DFT results

Compound	Case	Functional	Remark	non-local van der Waals contribution to the adsorption energy [eV]
Ti(NMe2)4 adsorbed on fluorinated anatase TiO2(101), with 5.2 terminal F and 5.2 bridging F per nm²	coverage 0.86 per nm², intact	r²SCAN+rVV10	the gap nearly closes, so it's sensitive to the cell and method	-0.69